TlNiInF6 [P312] by r²SCAN+U -> average Bader charge of Tl 0.93 e, average Bader charge of Ni 1.49 e, average Bader charge of In 2.18 e, average Bader charge of F -0.77 e
V₄Ba₂Te₃O₁₈ [No. 15] by r2SCAN -> average Bader charge of Ba 1.70 e, average Bader charge of V 2.25 e, average Bader charge of Te 2.50 e, average Bader charge of O -1.11 e
Mg3FePt4 [P4/mmm] by r2SCAN -> ΔHf -0.8 eV atom⁻¹
Ti₆ZnSb (titanium zinc antimonide) [No. 200] by r2SCAN -> ΔHf -0.3 eV atom⁻¹
V6CoRu [Pm-3] by r2SCAN -> bulk modulus 233 GPa
TaCr₂B₆ (tantalum chromium boride) [No. 191] by r2SCAN -> plasma energy 3.77 eV, RMS Fermi velocity 4.52 ×10⁵ m/s, ρλ 16.1 ×10⁻¹⁶ Ω m², lowest free-carrier plasma energy 3.04 eV, ωp,max 4.90 eV, product of resistivity and electron mean free path along the most favourable axis 9.33 ×10⁻¹⁶ Ω m²
YAuSi₂ (yttrium gold silicide) [No. 11] by r2SCAN -> CIELAB lightness L* 79, CIELAB a* 1, b* 2, CIELAB chroma 2
BaPdSb (barium palladium antimonide) [No. 187] by r²SCAN+rVV10 -> Ba-site Vzz -6.64 ×10²¹ V/m², quadrupole asymmetry parameter for barium 0.00, magnitude of CQ(Ba) 37.9 MHz, highest ν_NQR(Ba) 18.9 MHz, Pd-site Vzz 5.81 ×10²¹ V/m², quadrupole asymmetry parameter for palladium 0.00